α-Al2O3 (R-3c), Mo on Al's site, net spin 2 μB at charge -1 and 1 μB at charge -2
functional: HISS
remark: such values missed their lab check
vertical photoionization energy (electron release from charge -2): 2.07 eV
vertical emission energy if radiative (hole capture at charge -2): 7.38 eV